Computed values

crystal	space group	case	experiment	functional	remark	result
triclinic Sr<sub>2</sub>AlSbO<sub>5</sub>	P-1, no. 2	-	-	r2SCAN meta-GGA	-	net spin moment 0.00 μB/atom
triclinic Cs<sub>8</sub>CrO<sub>5</sub>(N<sub>3</sub>)<sub>3</sub>F(01-2) surface	P1, no. 1	nonmagnetic calculation	-	r2SCAN+rVV10	-	γ<sub>surf</sub> 0.25 J/m2
triclinic La<sub>3</sub>TiO<sub>6</sub>	P1, no. 1	-	-	r2SCAN+U	-	theoretical E<sub>gap</sub> 0.89 eV
tetragonal CoZn(201) surface	P4/mmm, no. 123	-	-	r2SCAN meta-GGA	-	work function Φ 4.49 eV
hexagonal VMo<sub>3</sub>Se<sub>8</sub>	P-6m2, no. 187	-	-	r2SCAN+rVV10	-	formation enthalpy -0.78 eV/atom
triclinic CoPdZrO<sub>6</sub>	P-1, no. 2	-	-	r2SCAN+U	-	formation enthalpy -1.71 eV/atom
YNiBi	Pnma	-	-	r2SCAN meta-GGA	-	cell volume per atom 21.4 Å3/atom
monoclinic Co<sub>2</sub>NbTe<sub>6</sub>	C2/m, no. 12	-	-	r2SCAN+rVV10	-	ρ 7.20 g/cm3; energy relative to competing phases 46 meV atom⁻¹; cohesive energy of the solid 3.80 eV/atom; D(E<sub>F</sub>) 0.26 per eV per atom
orthorhombic Zr(CN<sub>2</sub>)<sub>2</sub>	Pnnm, no. 58	-	-	r2SCAN+rVV10	-	theoretical E<sub>gap</sub> 2.33 eV
monoclinic YCrNbO<sub>6</sub>	P2/c, no. 13	-	-	r2SCAN+U	-	formation enthalpy -3.03 eV/atom
triclinic CoSc<sub>2</sub>VN<sub>4</sub>	P-1, no. 2	-	-	HSE06 hybrid DFT	the magnetic order is undecided	largest local moment 2.17 μ_B; μ_0M_s 0.00 T; energy gain of the FM state over the most stable alternative spin configuration -7 meV per magnetic atom
trigonal Ru<sub>2</sub>CuSn	P3, no. 143	-	-	r2SCAN meta-GGA	-	ρ 10.73 g/cm3; energy relative to competing phases 91 meV atom⁻¹; cohesive energy of the solid 4.91 eV/atom; D(E<sub>F</sub>) 0.44 per eV per atom
monoclinic NaBiO<sub>2</sub>	C2/c, no. 15	gap: G0W0	-	G0W0@r2SCAN	-	theoretical E<sub>g</sub>^dir (G0W0, no excitonic effects) 2.54 eV
K2Mn7Fe4O20(OH)2	P1	-	-	r2SCAN+U	-	energy relative to competing phases 35 meV atom⁻¹
tetragonal Be<sub>3</sub>P<sub>2</sub>	P4<sub>2</sub>/nmc, no. 137	-	Be3P2 (cubic, Ia-3): density = 2.24 g/cm³ (298 K)	r2SCAN meta-GGA	-	ρ 2.24 g/cm3; energy relative to competing phases -91 meV atom⁻¹; cohesive energy of the solid 3.96 eV/atom
triclinic Ta<sub>2</sub>WO<sub>7</sub>	P-1, no. 2	-	-	r2SCAN+rVV10	-	theoretical lowest direct bandgap 0.35 eV